Calculated properties

* gaseous BCl3(PMe3), name: trichloro(trimethylphosphine)boron: G0W0@ωB97X-D3(BJ)//ωB97X-D3(BJ) (remark: not checked against measurements) binding energy of occupied level 14 (counted from the highest, with levels of like energy grouped) 23.7 eV, binding energy of occupied level 15 (counted from the highest, with levels of like energy grouped) 24.0 eV, binding energy of occupied level 16 (counted from the highest, with levels of like energy grouped) 25.2 eV, binding energy of occupied level 17 (counted from the highest, with levels of like energy grouped) 25.7 eV